Within r2SCAN on HSE06 geometries, chlorine incorporated on the oxygen sublattice adjacent to lanthanum incorporated on the zirconium sublattice in monoclinic ZrO2 in No. 14 (charge +1, spin 1/2, on the O site with 3 Zr at a mean 2.09 Å, about C1 symmetry, nucleus: O with 3 Zr at 2.03 to 2.18 Å, 2.65 Å from the atom with the most spin) (remark: this charge is never the stable one; in a test radical the isotropic part was over 25% off the all-electron value) is found to have an isotropic ¹⁷O hyperfine coupling a of -10.7 MHz and an axial ¹⁷O hyperfine coupling b (A∥ = a + 2b) of -9.59 MHz.

Within DFT-HSE06, fluorine incorporated on the oxygen sublattice adjacent to zirconium incorporated on the aluminum sublattice in sapphire (Al2O3) (charge +1, spin 1/2, about C1 symmetry, nucleus: O with 3 Al at 1.83 to 1.99 Å and 1 Zr at 2.16 Å, 2.16 Å from the atom with the most spin) is found to have an isotropic ¹⁷O hyperfine coupling a of -2.61 MHz, an axial ¹⁷O hyperfine coupling b (A∥ = a + 2b) of -5.32 MHz, a quadrupole coupling eQVzz/h of ¹⁷O of 2.66 MHz, a field-gradient asymmetry η of 0.43, a net spin on the atom (in its Voronoi cell) of 0.052 electrons and a net p spin on the atom (in its PAW sphere) of 0.013 electrons.